First-principles data

compound & case & functional & remark & XPS chemical shift of Fe 2p3/2 vs. Fe bonded to 5 C in Fe(CO)$_{5}$(g) [eV] \\
\hline
(101) face of alpha-cristobalite SiO$_{2}$ carrying 4.9 hydroxyls per square nanometre as single silanols & Fe atom (in C8H17FeN2; bonded to 2 N, and to 2 O of the surface) of the adsorbed product of the step O-H* + Fe(iPr-amd)2 → O-Fe(iPr-amd)* + HiPr-amd (iPr-amd = N,N'-diisopropylacetamidinato), surface coverage 0.61 nm⁻² & HSE06 ΔSCF on r2SCAN+rVV10 geometries & not checked against measurements; the product may have lower forms; less sure, as electrons probably drifted into a level that the hole pulls down; about the mean of a spin-split line; functionals disagree widely; less sure for a transition metal in a compound & -1.08 \\